| Compound | Space group | Functional | Median energy of the optical transitions [eV] | Energy relative to the F-43m order [meV/atom] |
|---|---|---|---|---|
| MgZnC | #215 | HSE06 | 5.560 | 58.11 |